Crystal & Space group & Case & Theory & Remark & Result \\
\hline
BaPdLi2 & R-3m & - & LDA & doubtful: it includes the strain energy of another functional's geometry & formation energy per atom -0.17 eV atom⁻¹ \\
LaCu2P2 & P-3m1 & - & PBEsol & - & C33 196.5 GPa; C44 25.32 GPa; isotropically averaged Drude plasma energy 4.244 eV; in-plane Drude plasma frequency 4.274 eV; c-axis Drude plasma frequency 4.183 eV; directionally averaged resistivity–mean free path product 13.23 10⁻¹⁶ Ω m² \\
Co₄Al₃Ge & P4/mmm, No. 123 & - & PBEsol & - & crystal density 7.097 g/cm3; mean nearest-neighbour distance 2.437 Å; a 2.836 Å; unit cell dimension c 11.32 Å; mean first-shell distance ⟨R⟩ for the Co site 2.556 Å \\
CdZn₂Se₃ & P3m1, No. 156 & at 1.5 GPa & r2SCAN & - & computed Eg^dir 1.378 eV \\